{"compound": "hydroxylated α-Al2O3(0001) surface with 15.3 bridging OH groups per nm²", "system": "Al atom (in AlBr2; bonded to 2 Br, and to 3 O of the surface) of the adsorbed product of the step O-H* + AlBr3 → O-AlBr2* + HBr, coverage 0.73 per nm²", "method": "PBEsol ΔSCF on r2SCAN+rVV10 geometries", "remark": "its lab check passed, but had no case like this; the product may have lower forms", "ΔE_B(Al 2p3/2) relative to the substrate line [eV]": 1.12}